{"compound": "S1 Te1 W1", "space_group": "P-3m1, trigonal", "system": "isolated sheet, 1 layer thick", "method": "PBE+D3(BJ)", "remark": "doubtful", "ionization potential [eV]": 5.74}
{"compound": "Co1 Ge4 Ru7 Si4", "space_group": "P1, triclinic", "system": "distant dopant pair", "method": "PBE+rVV10L", "remark": "doubtful: it includes the strain energy of another functional's geometry", "pairwise interaction energy ΔE_int (positive = repulsive) [eV]": -0.052}
{"compound": "Se1 Sn3 Te2", "space_group": "P-3m1, trigonal", "system": "neutral Te vacancy (V_Te), 24-atom supercell, referenced to the pure elements", "method": "r2SCAN", "formation energy [eV]": 1.87}
{"compound": "RbKAl2F8", "space_group": "Cmmm", "method": "PBEsol", "average distance d_avg from Rb to the 8 nearest atoms [Å]": 2.881}